Calculated properties

* reaction Nb(N(CH3)2)2* → Nb(N(CH3)2)* + N(CH3)2* on Si-terminated NbSi2(10-12): RPBE//rev-vdW-DF2 activation barrier from the adsorbed reactant 0.39 eV